Computed values

the transition state of the gas-phase protolysis AlH(CH3)F + HF → AlHF2 + CH4, singlet path / ωB97X-D3(BJ) / forming H–C bond length 1.62 Å / Mayer bond order (MBO) of the H–C bond being formed 0.26
the reactant complex of the gas-phase protolysis Ga(C2H5)(OH)2 + H2O → Ga(OH)3 + C2H6, singlet / ωB97X-D3(BJ) / d(H–C) for the bond formed by the reaction 3.77 Å / Mayer bond order of the H–C bond formed in the reaction 0.00
pre-reactive complex for the protonolysis reaction AlH(CH3)2 + PH3 → AlH(CH3)(PH2) + CH4 in the gas phase, singlet state / ωB97X-D3(BJ) / d(H–C) for the bond formed by the reaction 3.90 Å / Mayer bond order of the H–C bond formed in the reaction 0.00
product complex of the gas-phase protolysis Ni(CH2CHCH2)Cp + (CH3)3CNH2 → Ni((CH3)3CNH)Cp + CH3CHCH2, singlet state / ωB97X-D3(BJ) / d(H–C) for the bond formed by the reaction 1.10 Å / Mayer bond order of the H–C bond formed in the reaction 0.96
reactant complex of the gas-phase protolysis Sc(MeCp)3 + HCOOH → Sc(HCOO)(MeCp)2 + MeCpH, singlet; MeCpH: 1-methylcyclopentadiene / ωB97X-D3(BJ) / d(H–C) for the bond formed by the reaction 1.83 Å / Mayer bond order of the H–C bond formed in the reaction 0.17
pre-reactive complex for the protonolysis reaction Al(CH3)2(NH2) + NH3 → Al(CH3)(NH2)2 + CH4 in the gas phase, singlet state / ωB97X-D3(BJ) / d(H–C) for the bond formed by the reaction 3.21 Å / Mayer bond order of the H–C bond formed in the reaction 0.00
transition state of the gas-phase protolysis InCp + HCl → InCl + CpH, singlet PES / ωB97X-D3(BJ) / forming H–C bond length 1.63 Å / Mayer bond order (MBO) of the H–C bond being formed 0.24
transition state of the gas-phase protolysis Rh(MeCp)(chd) + CH3SH → Rh(CH3S)(chd) + MeCpH, singlet path; MeCpH: 1-methylcyclopentadiene, chd: 1,3-cyclohexadiene / ωB97X-D3(BJ) / forming H–C bond length 1.36 Å / Mayer bond order (MBO) of the H–C bond being formed 0.46
transition state of the gas-phase protolysis Si(CH3)4 + CH3C(O)OH → Si(CH3)3(OC(CH3)(O)) + CH4, singlet PES / ωB97X-D3(BJ) / forming H–C bond length 1.32 Å / Mayer bond order (MBO) of the H–C bond being formed 0.49
pre-reactive complex for the protonolysis reaction Ga(CH3)3 + CH3SH → Ga(CH3S)(CH3)2 + CH4 in the gas phase, singlet state / ωB97X-D3(BJ) / d(H–C) for the bond formed by the reaction 3.23 Å / Mayer bond order of the H–C bond formed in the reaction 0.00
transition state of the gas-phase protolysis Si(CH3)2(N(CH3)2)(OCH3) + CH3OH → Si(CH3)(N(CH3)2)(OCH3)2 + CH4, singlet PES / ωB97X-D3(BJ) / forming H–C bond length 1.53 Å / Mayer bond order (MBO) of the H–C bond being formed 0.33
reactant complex of the gas-phase protolysis Pt(MeCp)(CH3)F2 + HF → Pt(MeCp)F3 + CH4, singlet state / ωB97X-D3(BJ) / d(H–C) for the bond formed by the reaction 3.44 Å / Mayer bond order of the H–C bond formed in the reaction 0.00
transition state of the gas-phase silylation Hf(N(CH3)2)3Cp + SiH4 → Hf(N(CH3)2)3(SiH3) + CpH, singlet PES / ωB97X-D3(BJ) / forming H–C bond length 1.22 Å / Mayer bond order (MBO) of the H–C bond being formed 0.62